Crystal	Space group	System	Method	Remark	Result
ScTiPd2	P4/mmm	(110) surface, 8.9 Å film	PBEsol	-	surface energy per unit area 1.5 J m-2
(0001) rhombohedral NiSnSb surface	R-3m, No. 166	14.1-Å-thick slab	HSE06	-	calculated electronic band gap 0.0 eV
trigonal Ir2Al3	P-3m1, No. 164	-	PBEsol	-	near-Fermi-level density of states (DOS, window half-width ≈ 0.4 eV) 0.481 states/eV per atom
(100) orthorhombic BaS3 surface	Aea2, No. 41	10.3-Å-thick slab	LDA	-	IP 4.4 eV
trigonal HfPt4S2Se8	P-3m1, No. 164	-	optB88-vdW	-	calculated occupied-unoccupied gap 0.166 eV
ZrRhNiIn	F-43m	neutral Zr vacancy, 32-atom cell, from the pure elements	optB88-vdW	doubtful: it includes the strain energy of another functional's geometry	defect formation enthalpy ΔHf 3.0 eV
trigonal Pt2Al3	P-3m1, No. 164	zinc at the aluminum position (11-fold site), 1 of 27 replaced	r2SCAN+rVV10	-	near-Fermi-level density of states (DOS, window half-width ≈ 0.4 eV) 0.186 states/eV per atom
Nb3MoRu2	-	film, in (010) orientation,, film thickness ~13 Å, {110}-oriented with respect to the parent cubic axes, Rh in place of the outermost Ru	r2SCAN	-	electron work function 4.4 eV
orthorhombic InScN2	Pmc21, No. 26	neutral indium vacancy, 32-atom supercell	r2SCAN	-	average outward relaxation of the first-neighbor shell around the defect 0.182 angstrom; greatest distance moved by any host atom 0.210 angstrom
(001) orthorhombic TiNiP surface	Pnma, No. 62	6.9-Å-thick slab	WC	-	total magnetic moment per atom 0.2 μB/atom
(100) orthorhombic Ca2CdAsBi surface	Cmc21, No. 36	6.7-Å-thick slab	r2SCAN	-	calculated minimum direct band gap 0.350 eV
orthorhombic CsRb3OBr2	Immm, No. 71	-	PBEsol	doubtful: the gap is so narrow that the bands may be inverted	hole effective mass (harmonic mean over directions) 0.805 mₑ
polar orthorhombic ZrO2	-	indium at the zirconium position, 1 of 8 replaced	WC	-	M_tot per cell 0.998 μB
(001) tetragonal K2MgH4 surface	I4/mmm, No. 139	6.7-Å-thick slab	HSE06	-	calculated electronic band gap 3.5 eV
rhombohedral ZnSiO3	R3m, No. 160	-	vdW-DF2	-	isotropic shear modulus μ (Hill approximation) 51.36 GPa; Young's modulus (Voigt–Reuss–Hill average) 139.8 GPa; elastic stiffness constant C11 213.7 GPa; elastic stiffness constant C12 162.5 GPa
orthorhombic YLuO3	Pnma, No. 62	-	WC	doubtful: it includes the strain energy of another functional's geometry	formation energy -3.7 eV per atom
tetragonal RbLiZnSe2	I-4m2, No. 119	antimony at the selenium position, 1 of 18 replaced	TASK	-	M_tot per cell 1 μB; largest on-site spin moment 0.329 μB
(11-20) trigonal NaLiBe2As2 surface	P-3m1, No. 164	5.7-Å-thick slab	TPSS	-	conduction band minimum below the vacuum level 3.3 eV
rhombohedral Y2TeS	R3m, No. 160	-	PBEsol	-	Debye temperature derived from elastic moduli 335.5 K
MoO2	-	(111) film, about 8 Å thick	r2SCAN	-	largest on-site spin moment 1.832 μB
monoclinic In3Ga3PAs5	Pm, No. 6	germanium at the indium position (next to 2 As and 2 P), 1 of 6 replaced	PET-OMat-S (machine-learned potential)	-	substitution energy 0.8 eV
(110) tetragonal NbW2Ge2Si4 surface	I4mm, No. 107	4.6-Å-thick slab	MACE-MPA-0 (machine-learned potential)	-	surface energy per unit area 1.5 J m-2
KBiSSe	R3m	(11-20) surface, 10.4 Å film	r2SCAN+rVV10	-	conduction band minimum below the vacuum level 3.1 eV
(11-20) rhombohedral KRhF6 surface	R-3, No. 148	3.7-Å-thick slab	HSE12s	-	largest on-site spin moment 1.299 μB
(11-20) rhombohedral Sc4PtNi2Au surface	R-3m, No. 166	11.4-Å-thick slab	r2SCAN	-	calculated electronic band gap 0.0 eV
monoclinic In3Al3P5Sb	Cm, No. 8	neutral phosphorus vacancy (site 1 of 5), 36-atom supercell	r2SCAN+D3(BJ)	doubtful	M_tot per cell 0.500 μB; largest on-site spin moment 0.063 μB
Mg2YIn3	C2/m	Sn substituting for In (next to 4 In, 4 Mg and 4 Y), 1 in 18	mBEEF	-	near-Fermi-level density of states (DOS, window half-width ≈ 0.4 eV) 0.387 states/eV per atom
In3Ga4AlN8	R3m	Pb substituting for In (site 2 of 3), 1 in 9	r2SCANh	-	calculated occupied-unoccupied gap 0.000 eV
CaMg6Y2	P-31m	neutral Ca vacancy, 54-atom cell	HSE06	-	near-Fermi-level density of states (DOS, window half-width ≈ 0.4 eV) 0.677 states/eV per atom
(100) tetragonal MgIn2Ga2 surface	P4/mbm, No. 127	10.8-Å-thick slab	r2SCAN	-	electron work function 4.2 eV
HfZr2TiC2N2	C2/m	-	PET-OMat-S (machine-learned potential)	-	V/N 12 Å^3/atom
tetragonal CaRhN	P4/mmm, No. 123	chlorine at the nitrogen position, 1 of 8 replaced	r2SCAN	-	near-Fermi-level density of states (DOS, window half-width ≈ 0.4 eV) 0.407 states/eV per atom